Calculated properties

Within PBEsol ΔSCF on r2SCAN+rVV10 geometries, an N atom (bonded to 2 C and Si, and to Si of the surface) of intact adsorbed SiMe3(NEt2) on amorphous SiO₂ after drying, with 1.4 free OH/nm² and exposed, strained Si centers (surface coverage 0.69 nm⁻²) (remark: not checked against measurements; one small patch, and a learned potential made the glass; the surface is metastable, as it has a lower form) is found to have a core-level N 1s binding-energy shift (relative to N bonded to 2 C and Si in gaseous SiMe3(NEt2)) of 2.38 eV.